Calculated properties

crystal, symmetry, method, lowest optical phonon frequency at Γ (imaginary shown as negative) [cm^-1]
lanthanum platinum tin silicide (LaPtSn2Si), I4mm, PBEsol, 69.50